Compound  Symmetry  System  Functional  Remark  Result
CoGaGe  P4/nmm  -  LDA  doubtful  lowest Γ-point phonon frequency excluding acoustic modes (imaginary reported as negative) 111.8 cm^-1
ordered Zr0.75Ti0.25S2  -  As on the S site (As_S) (next to 1 Ti and 2 Zr) in a sheet, 1 in every 24 substituted  r²SCAN+SOC  doubtful: it includes the strain energy of another functional's geometry  substitution energy 2.86 eV
SrI2  Pbca  Te substituting for I (3-fold site), 1 in 16  r²SCAN+D3(BJ)  doubtful: differences from other cells or methods may come from unequal k-meshes, smearings or other settings  largest on-site spin moment 0.684 μB
LaY4  R-3m  -  PBEsol  -  density of states within about 0.2 eV of the Fermi energy 1.433 states/eV per atom; polycrystalline shear modulus in the Voigt-Reuss-Hill approximation 24.19 GPa; Young's modulus (Voigt–Reuss–Hill average) 60.21 GPa; C11 77.96 GPa; C12 22.11 GPa; C13 18.03 GPa
TiAgAl2  P4/mmm  neutral Ti-site vacancy (V_Ti), relative to the pure elements, supercell of 32 atoms  PET-OMat-S (machine-learned potential)  -  formation energy 2.04 eV
BaRuO4  I4_1/a  -  AM05  not the ground state; doubtful: the gap is so narrow that the bands may be crossed or inverted  theoretical Eg 0.11 eV
α-copper(II) orthovanadate  P-1  Ag on the Cu site (Ag_Cu) (5-fold site), 1 in every 6 substituted  GAM  -  net μ_spin per cell 3.998 μB; largest on-site spin moment 0.542 μB
Sr2Ca2SbBiO  I4mm  (100) surface plane, thickness t = 4.8 Å  HSE06  -  theoretical Eg 0.96 eV
1T-hafnium disulfide  -  Fe on the Hf site (Fe_Hf), 1 in every 9 substituted  r²SCAN+rVV10  -  unit-cell edge length a 3.607 Å; c 5.841 Å; average bond length at the dopant site (6 nearest neighbors) 2.437 Å; relative change in mean atomic volume -1.974 %
AgCoF4  Cmmm  (010) surface plane, thickness t = 3.6 Å  r²SCAN+rVV10  not the ground state  CBM depth below vacuum 6.66 eV
SrV3O7  Pmmn  In on the vanadium site (In_V) (10-fold site), 1 in every 12 substituted  PBEsol  -  theoretical widest DOS gap near the Fermi level EF 0.437 eV; theoretical ε(lowest unoccupied) − ε(highest occupied) 0.000 eV
A15 Nb3Al  Pm-3n  Re substituting for Nb, 1 in 24  HSE06  -  substitution energy -0.55 eV
magnesium selenate  I-4  (100) surface plane, thickness t = 10.8 Å  HSE06  -  CBM depth below vacuum 4.36 eV
Y6P5As  C2/m  -  HSE06  -  density of states within about 0.4 eV of the Fermi energy 0.062 states/eV per atom
Hf5ZrN6  Cm  -  HSE12s  -  density of states within about 0.4 eV of the Fermi energy 0.200 states/eV per atom
Ti4Ni2P3  Amm2  (010) surface plane, thickness t = 10.7 Å  r²SCAN+rVV10  doubtful: the smearing may have much effect on the result  workfunction 3.71 eV